First-principles data

According to G0W0@ωB97X-D3(BJ)//ωB97X-D3(BJ), gaseous TaCl3(OMe) (name: trichloro(methoxo)tantalum) (remark: not checked against measurements) has an ionisation energy of occupied level 1, counted from the highest, degenerate levels grouped of 7.2 eV, an ionisation energy of occupied level 2, counted from the highest, degenerate levels grouped of 11.4 eV, an ionisation energy of occupied level 3, counted from the highest, degenerate levels grouped of 11.6 eV, an ionisation energy of occupied level 4, counted from the highest, degenerate levels grouped of 11.7 eV, an ionisation energy of occupied level 5, counted from the highest, degenerate levels grouped of 12.2 eV and an ionisation energy of occupied level 6, counted from the highest, degenerate levels grouped of 12.2 eV.
At the G0W0@ωB97X-D3(BJ)//ωB97X-D3(BJ) level, gaseous Ir(thd) (name: (2,2,6,6-tetramethyl-3,5-heptanedionato)iridium) (remark: not checked against measurements) shows an ionisation energy of occupied level 1, counted from the highest, degenerate levels grouped of 6.6 eV, an ionisation energy of occupied level 2, counted from the highest, degenerate levels grouped of 6.9 eV, an ionisation energy of occupied level 3, counted from the highest, degenerate levels grouped of 7.0 eV, an ionisation energy of occupied level 4, counted from the highest, degenerate levels grouped of 7.8 eV, an ionisation energy of occupied level 5, counted from the highest, degenerate levels grouped of 9.1 eV and an ionisation energy of occupied level 6, counted from the highest, degenerate levels grouped of 10.7 eV.
According to G0W0@ωB97X-D3(BJ)//ωB97X-D3(BJ), gaseous SiMe2(OSiMe3)2 (name: octamethyltrisiloxane) has an ionisation energy of occupied level 1, counted from the highest, degenerate levels grouped of 10.3 eV, an ionisation energy of occupied level 2, counted from the highest, degenerate levels grouped of 10.5 eV, an ionisation energy of occupied level 3, counted from the highest, degenerate levels grouped of 10.7 eV, an ionisation energy of occupied level 4, counted from the highest, degenerate levels grouped of 11.0 eV, an ionisation energy of occupied level 5, counted from the highest, degenerate levels grouped of 12.0 eV and an ionisation energy of occupied level 6, counted from the highest, degenerate levels grouped of 12.0 eV.
According to G0W0@ωB97X-D3(BJ)//ωB97X-D3(BJ), gaseous NbCl4(OSiMe3) (name: tetrachloro(trimethylsiloxo)niobium) (remark: not checked against measurements) has an ionisation energy of occupied level 1, counted from the highest, degenerate levels grouped of 10.6 eV, an ionisation energy of occupied level 2, counted from the highest, degenerate levels grouped of 11.1 eV, an ionisation energy of occupied level 3, counted from the highest, degenerate levels grouped of 11.3 eV, an ionisation energy of occupied level 4, counted from the highest, degenerate levels grouped of 11.5 eV, an ionisation energy of occupied level 5, counted from the highest, degenerate levels grouped of 11.9 eV and an ionisation energy of occupied level 6, counted from the highest, degenerate levels grouped of 12.4 eV.
According to G0W0@ωB97X-D3(BJ)//ωB97X-D3(BJ), gaseous MgO (name: magnesium monoxide) (remark: spin-contaminated) has an ionisation energy of occupied level 1, counted from the highest, degenerate levels grouped of 7.9 eV.
At the G0W0@ωB97X-D3(BJ)//ωB97X-D3(BJ) level, gaseous Zr(tBu)(OMe)3 (name: (tert-butyl)trimethoxozirconium) (remark: not checked against measurements) shows an ionisation energy of occupied level 1, counted from the highest, degenerate levels grouped of 7.8 eV, an ionisation energy of occupied level 2, counted from the highest, degenerate levels grouped of 10.1 eV, an ionisation energy of occupied level 3, counted from the highest, degenerate levels grouped of 10.5 eV, an ionisation energy of occupied level 4, counted from the highest, degenerate levels grouped of 11.0 eV, an ionisation energy of occupied level 5, counted from the highest, degenerate levels grouped of 11.3 eV and an ionisation energy of occupied level 6, counted from the highest, degenerate levels grouped of 12.7 eV.
According to G0W0@ωB97X-D3(BJ)//ωB97X-D3(BJ), gaseous Pd(allyl)F (name: (allyl)fluoropalladium) (remark: not checked against measurements) has an ionisation energy of occupied level 1, counted from the highest, degenerate levels grouped of 9.3 eV, an ionisation energy of occupied level 2, counted from the highest, degenerate levels grouped of 9.7 eV, an ionisation energy of occupied level 3, counted from the highest, degenerate levels grouped of 10.3 eV, an ionisation energy of occupied level 4, counted from the highest, degenerate levels grouped of 10.4 eV, an ionisation energy of occupied level 5, counted from the highest, degenerate levels grouped of 11.0 eV and an ionisation energy of occupied level 6, counted from the highest, degenerate levels grouped of 12.0 eV.
According to G0W0@ωB97X-D3(BJ)//ωB97X-D3(BJ), gaseous Ru(PF3)5 (name: pentakis(trifluorophosphine)ruthenium) (remark: not checked against measurements) has an ionisation energy of occupied level 1, counted from the highest, degenerate levels grouped of 9.0 eV, an ionisation energy of occupied level 2, counted from the highest, degenerate levels grouped of 11.1 eV, an ionisation energy of occupied level 3, counted from the highest, degenerate levels grouped of 12.8 eV, an ionisation energy of occupied level 4, counted from the highest, degenerate levels grouped of 13.6 eV, an ionisation energy of occupied level 5, counted from the highest, degenerate levels grouped of 14.2 eV and an ionisation energy of occupied level 6, counted from the highest, degenerate levels grouped of 15.1 eV.
At the G0W0@ωB97X-D3(BJ)//ωB97X-D3(BJ) level, gaseous B(OH)3 (name: trihydroxyborane) shows an ionisation energy of occupied level 1, counted from the highest, degenerate levels grouped of 12.5 eV, an ionisation energy of occupied level 2, counted from the highest, degenerate levels grouped of 14.1 eV, an ionisation energy of occupied level 3, counted from the highest, degenerate levels grouped of 15.0 eV, an ionisation energy of occupied level 4, counted from the highest, degenerate levels grouped of 18.8 eV and an ionisation energy of occupied level 5, counted from the highest, degenerate levels grouped of 19.8 eV.
At the G0W0@ωB97X-D3(BJ)//ωB97X-D3(BJ) level, gaseous LaH(OMe)2 (name: hydridodimethoxolanthanum) (remark: not checked against measurements) shows an ionisation energy of occupied level 1, counted from the highest, degenerate levels grouped of 8.3 eV, an ionisation energy of occupied level 2, counted from the highest, degenerate levels grouped of 9.9 eV, an ionisation energy of occupied level 3, counted from the highest, degenerate levels grouped of 10.1 eV, an ionisation energy of occupied level 4, counted from the highest, degenerate levels grouped of 13.7 eV, an ionisation energy of occupied level 5, counted from the highest, degenerate levels grouped of 14.2 eV and an ionisation energy of occupied level 6, counted from the highest, degenerate levels grouped of 14.9 eV.
According to G0W0@ωB97X-D3(BJ)//ωB97X-D3(BJ), gaseous ZrOF2 (name: difluorooxozirconium) (remark: not checked against measurements) has an ionisation energy of occupied level 1, counted from the highest, degenerate levels grouped of 11.6 eV, an ionisation energy of occupied level 2, counted from the highest, degenerate levels grouped of 11.6 eV, an ionisation energy of occupied level 3, counted from the highest, degenerate levels grouped of 12.0 eV, an ionisation energy of occupied level 4, counted from the highest, degenerate levels grouped of 14.6 eV, an ionisation energy of occupied level 5, counted from the highest, degenerate levels grouped of 14.9 eV and an ionisation energy of occupied level 6, counted from the highest, degenerate levels grouped of 15.5 eV.
According to G0W0@ωB97X-D3(BJ)//ωB97X-D3(BJ), gaseous Hf(NMe2)3(OEt) (name: tris(dimethylamido)(ethoxo)hafnium) (remark: not checked against measurements) has an ionisation energy of occupied level 1, counted from the highest, degenerate levels grouped of 8.0 eV, an ionisation energy of occupied level 2, counted from the highest, degenerate levels grouped of 8.2 eV, an ionisation energy of occupied level 3, counted from the highest, degenerate levels grouped of 10.1 eV, an ionisation energy of occupied level 4, counted from the highest, degenerate levels grouped of 11.1 eV, an ionisation energy of occupied level 5, counted from the highest, degenerate levels grouped of 12.8 eV and an ionisation energy of occupied level 6, counted from the highest, degenerate levels grouped of 13.2 eV.
At the G0W0@ωB97X-D3(BJ)//ωB97X-D3(BJ) level, gaseous RuF2(CO)2 (name: dicarbonyldifluororuthenium) (remark: not checked against measurements; a ground state's spin is unsure) shows an ionisation energy of occupied level 1, counted from the highest, degenerate levels grouped of 10.2 eV, an ionisation energy of occupied level 2, counted from the highest, degenerate levels grouped of 12.1 eV, an ionisation energy of occupied level 3, counted from the highest, degenerate levels grouped of 13.3 eV, an ionisation energy of occupied level 4, counted from the highest, degenerate levels grouped of 13.6 eV, an ionisation energy of occupied level 5, counted from the highest, degenerate levels grouped of 14.2 eV and an ionisation energy of occupied level 6, counted from the highest, degenerate levels grouped of 14.6 eV.
According to G0W0@ωB97X-D3(BJ)//ωB97X-D3(BJ), gaseous CrO3 (name: chromium trioxide) (remark: not checked against measurements) has an ionisation energy of occupied level 1, counted from the highest, degenerate levels grouped of 11.9 eV, an ionisation energy of occupied level 2, counted from the highest, degenerate levels grouped of 12.6 eV, an ionisation energy of occupied level 3, counted from the highest, degenerate levels grouped of 13.0 eV, an ionisation energy of occupied level 4, counted from the highest, degenerate levels grouped of 14.8 eV, an ionisation energy of occupied level 5, counted from the highest, degenerate levels grouped of 15.8 eV and an ionisation energy of occupied level 6, counted from the highest, degenerate levels grouped of 29.1 eV.
At the G0W0@ωB97X-D3(BJ)//ωB97X-D3(BJ) level, gaseous SiH(SH) (name: hydrido(sulfanyl)silicon) shows an ionisation energy of occupied level 1, counted from the highest, degenerate levels grouped of 9.3 eV, an ionisation energy of occupied level 2, counted from the highest, degenerate levels grouped of 10.7 eV, an ionisation energy of occupied level 3, counted from the highest, degenerate levels grouped of 12.1 eV, an ionisation energy of occupied level 4, counted from the highest, degenerate levels grouped of 13.8 eV and an ionisation energy of occupied level 5, counted from the highest, degenerate levels grouped of 16.8 eV.
At the G0W0@ωB97X-D3(BJ)//ωB97X-D3(BJ) level, gaseous InH2(OH2) (name: aquadihydridoindium) (remark: not checked against measurements) shows an ionisation energy of occupied level 1, counted from the highest, degenerate levels grouped of 7.0 eV, an ionisation energy of occupied level 2, counted from the highest, degenerate levels grouped of 9.8 eV, an ionisation energy of occupied level 3, counted from the highest, degenerate levels grouped of 10.3 eV, an ionisation energy of occupied level 4, counted from the highest, degenerate levels grouped of 12.3 eV, an ionisation energy of occupied level 5, counted from the highest, degenerate levels grouped of 12.8 eV and an ionisation energy of occupied level 6, counted from the highest, degenerate levels grouped of 14.5 eV.
At the G0W0@ωB97X-D3(BJ)//ωB97X-D3(BJ) level, gaseous TaCl4(Me-amd) (name: tetrachloro(N,N'-dimethylacetamidinato)tantalum) (remark: not checked against measurements) shows an ionisation energy of occupied level 1, counted from the highest, degenerate levels grouped of 9.1 eV, an ionisation energy of occupied level 2, counted from the highest, degenerate levels grouped of 10.6 eV, an ionisation energy of occupied level 3, counted from the highest, degenerate levels grouped of 10.8 eV, an ionisation energy of occupied level 4, counted from the highest, degenerate levels grouped of 10.9 eV, an ionisation energy of occupied level 5, counted from the highest, degenerate levels grouped of 11.3 eV and an ionisation energy of occupied level 6, counted from the highest, degenerate levels grouped of 11.8 eV.
At the G0W0@ωB97X-D3(BJ)//ωB97X-D3(BJ) level, gaseous Mg(iPr-amd) (name: (N,N'-diisopropylacetamidinato)magnesium) (remark: not checked against measurements) shows an ionisation energy of occupied level 1, counted from the highest, degenerate levels grouped of 6.1 eV, an ionisation energy of occupied level 2, counted from the highest, degenerate levels grouped of 7.7 eV, an ionisation energy of occupied level 3, counted from the highest, degenerate levels grouped of 10.3 eV, an ionisation energy of occupied level 4, counted from the highest, degenerate levels grouped of 10.4 eV, an ionisation energy of occupied level 5, counted from the highest, degenerate levels grouped of 10.5 eV and an ionisation energy of occupied level 6, counted from the highest, degenerate levels grouped of 11.2 eV.
At the G0W0@ωB97X-D3(BJ)//ωB97X-D3(BJ) level, gaseous TiCl(OMe) (name: chloro(methoxo)titanium) (remark: not checked against measurements) shows an ionisation energy of occupied level 1, counted from the highest, degenerate levels grouped of 7.4 eV, an ionisation energy of occupied level 2, counted from the highest, degenerate levels grouped of 8.8 eV, an ionisation energy of occupied level 3, counted from the highest, degenerate levels grouped of 11.1 eV, an ionisation energy of occupied level 4, counted from the highest, degenerate levels grouped of 11.4 eV, an ionisation energy of occupied level 5, counted from the highest, degenerate levels grouped of 12.0 eV and an ionisation energy of occupied level 6, counted from the highest, degenerate levels grouped of 15.7 eV.
According to G0W0@ωB97X-D3(BJ)//ωB97X-D3(BJ), gaseous ZrMe(OMe) (name: methoxo(methyl)zirconium) (remark: not checked against measurements; a ground state's spin is unsure) has an ionisation energy of occupied level 1, counted from the highest, degenerate levels grouped of 6.3 eV, an ionisation energy of occupied level 2, counted from the highest, degenerate levels grouped of 6.4 eV, an ionisation energy of occupied level 3, counted from the highest, degenerate levels grouped of 9.2 eV, an ionisation energy of occupied level 4, counted from the highest, degenerate levels grouped of 10.9 eV, an ionisation energy of occupied level 5, counted from the highest, degenerate levels grouped of 13.3 eV and an ionisation energy of occupied level 6, counted from the highest, degenerate levels grouped of 15.3 eV.
According to G0W0@ωB97X-D3(BJ)//ωB97X-D3(BJ), gaseous TeO2F2 (name: difluorodioxotellurium) has an ionisation energy of occupied level 1, counted from the highest, degenerate levels grouped of 12.9 eV.
According to G0W0@ωB97X-D3(BJ)//ωB97X-D3(BJ), gaseous Ti(OEt)3 (name: triethoxotitanium) (remark: not checked against measurements) has an ionisation energy of occupied level 1, counted from the highest, degenerate levels grouped of 7.0 eV, an ionisation energy of occupied level 2, counted from the highest, degenerate levels grouped of 9.8 eV, an ionisation energy of occupied level 3, counted from the highest, degenerate levels grouped of 10.2 eV, an ionisation energy of occupied level 4, counted from the highest, degenerate levels grouped of 10.6 eV, an ionisation energy of occupied level 5, counted from the highest, degenerate levels grouped of 13.2 eV and an ionisation energy of occupied level 6, counted from the highest, degenerate levels grouped of 13.6 eV.
At the G0W0@ωB97X-D3(BJ)//ωB97X-D3(BJ) level, gaseous La(SiH3)Cl2 (name: dichloro(silyl)lanthanum) (remark: not checked against measurements) shows an ionisation energy of occupied level 1, counted from the highest, degenerate levels grouped of 8.6 eV, an ionisation energy of occupied level 2, counted from the highest, degenerate levels grouped of 11.5 eV, an ionisation energy of occupied level 3, counted from the highest, degenerate levels grouped of 11.7 eV, an ionisation energy of occupied level 4, counted from the highest, degenerate levels grouped of 11.7 eV, an ionisation energy of occupied level 5, counted from the highest, degenerate levels grouped of 11.8 eV and an ionisation energy of occupied level 6, counted from the highest, degenerate levels grouped of 12.0 eV.
According to G0W0@ωB97X-D3(BJ)//ωB97X-D3(BJ), gaseous WF2Cl4 (name: tetrachlorodifluorotungsten) (remark: not checked against measurements) has an ionisation energy of occupied level 1, counted from the highest, degenerate levels grouped of 11.4 eV, an ionisation energy of occupied level 2, counted from the highest, degenerate levels grouped of 12.1 eV, an ionisation energy of occupied level 3, counted from the highest, degenerate levels grouped of 12.5 eV, an ionisation energy of occupied level 4, counted from the highest, degenerate levels grouped of 12.8 eV, an ionisation energy of occupied level 5, counted from the highest, degenerate levels grouped of 13.4 eV and an ionisation energy of occupied level 6, counted from the highest, degenerate levels grouped of 14.8 eV.
According to G0W0@ωB97X-D3(BJ)//ωB97X-D3(BJ), gaseous TiCp(NH2) (name: amido(cyclopentadienyl)titanium) (remark: not checked against measurements) has an ionisation energy of occupied level 1, counted from the highest, degenerate levels grouped of 6.1 eV, an ionisation energy of occupied level 2, counted from the highest, degenerate levels grouped of 7.0 eV, an ionisation energy of occupied level 3, counted from the highest, degenerate levels grouped of 8.7 eV, an ionisation energy of occupied level 4, counted from the highest, degenerate levels grouped of 9.0 eV, an ionisation energy of occupied level 5, counted from the highest, degenerate levels grouped of 9.2 eV and an ionisation energy of occupied level 6, counted from the highest, degenerate levels grouped of 11.9 eV.
According to G0W0@ωB97X-D3(BJ)//ωB97X-D3(BJ), gaseous MoO2Cl2(NMe3) (name: dichlorodioxo(trimethylamine)molybdenum) (remark: not checked against measurements) has an ionisation energy of occupied level 1, counted from the highest, degenerate levels grouped of 10.7 eV, an ionisation energy of occupied level 2, counted from the highest, degenerate levels grouped of 10.8 eV, an ionisation energy of occupied level 3, counted from the highest, degenerate levels grouped of 11.1 eV, an ionisation energy of occupied level 4, counted from the highest, degenerate levels grouped of 11.5 eV, an ionisation energy of occupied level 5, counted from the highest, degenerate levels grouped of 11.7 eV and an ionisation energy of occupied level 6, counted from the highest, degenerate levels grouped of 11.9 eV.
At the G0W0@ωB97X-D3(BJ)//ωB97X-D3(BJ) level, gaseous GaH3(PH3) (name: trihydrido(phosphine)gallium) shows an ionisation energy of occupied level 1, counted from the highest, degenerate levels grouped of 10.4 eV.
According to G0W0@ωB97X-D3(BJ)//ωB97X-D3(BJ), gaseous BBr3 (name: boron tribromide) has an ionisation energy of occupied level 1, counted from the highest, degenerate levels grouped of 10.6 eV, an ionisation energy of occupied level 2, counted from the highest, degenerate levels grouped of 11.4 eV, an ionisation energy of occupied level 3, counted from the highest, degenerate levels grouped of 13.1 eV, an ionisation energy of occupied level 4, counted from the highest, degenerate levels grouped of 14.3 eV and an ionisation energy of occupied level 5, counted from the highest, degenerate levels grouped of 16.9 eV.
At the G0W0@ωB97X-D3(BJ)//ωB97X-D3(BJ) level, gaseous MgS (name: magnesium monosulfide) shows an ionisation energy of occupied level 1, counted from the highest, degenerate levels grouped of 7.8 eV.
According to G0W0@ωB97X-D3(BJ)//ωB97X-D3(BJ), gaseous Ge(NMe2) (name: (dimethylamido)germanium) (remark: not checked against measurements) has an ionisation energy of occupied level 1, counted from the highest, degenerate levels grouped of 6.7 eV, an ionisation energy of occupied level 2, counted from the highest, degenerate levels grouped of 9.1 eV, an ionisation energy of occupied level 3, counted from the highest, degenerate levels grouped of 10.2 eV, an ionisation energy of occupied level 4, counted from the highest, degenerate levels grouped of 10.8 eV, an ionisation energy of occupied level 5, counted from the highest, degenerate levels grouped of 13.3 eV and an ionisation energy of occupied level 6, counted from the highest, degenerate levels grouped of 14.0 eV.
At the G0W0@ωB97X-D3(BJ)//ωB97X-D3(BJ) level, gaseous Ni(C2Me2)(CO)2 (name: (2-butyne)dicarbonylnickel) (remark: not checked against measurements) shows an ionisation energy of occupied level 1, counted from the highest, degenerate levels grouped of 8.0 eV, an ionisation energy of occupied level 2, counted from the highest, degenerate levels grouped of 8.2 eV, an ionisation energy of occupied level 3, counted from the highest, degenerate levels grouped of 8.4 eV, an ionisation energy of occupied level 4, counted from the highest, degenerate levels grouped of 8.5 eV, an ionisation energy of occupied level 5, counted from the highest, degenerate levels grouped of 8.5 eV and an ionisation energy of occupied level 6, counted from the highest, degenerate levels grouped of 10.1 eV.
At the G0W0@ωB97X-D3(BJ)//ωB97X-D3(BJ) level, gaseous HfEt(NMe2)3 (name: tris(dimethylamido)(ethyl)hafnium) (remark: not checked against measurements) shows an ionisation energy of occupied level 1, counted from the highest, degenerate levels grouped of 8.1 eV, an ionisation energy of occupied level 2, counted from the highest, degenerate levels grouped of 8.3 eV, an ionisation energy of occupied level 3, counted from the highest, degenerate levels grouped of 8.6 eV, an ionisation energy of occupied level 4, counted from the highest, degenerate levels grouped of 11.1 eV, an ionisation energy of occupied level 5, counted from the highest, degenerate levels grouped of 11.7 eV and an ionisation energy of occupied level 6, counted from the highest, degenerate levels grouped of 12.1 eV.